DFT results

| compound | method | remark | distance to the nearest Cu atom (at the easiest hop's saddle) [Å] | height above the clean surface's outermost atom (at the easiest hop's saddle) [Å] | Bader charge (at the easiest hop's saddle) [e] | magnitude of its Hirshfeld spin moment (at the easiest hop's saddle) [μB] |
|---|---|---|---|---|---|---|
| single W adatom on the Cu(111) surface alloy with 25 at.% Bi in the outermost layer | r2SCAN+rVV10 | functionals disagree on its spin; the added element's arrangement is assumed | 2.34 | 0.88 | 0.32 | 2.61 |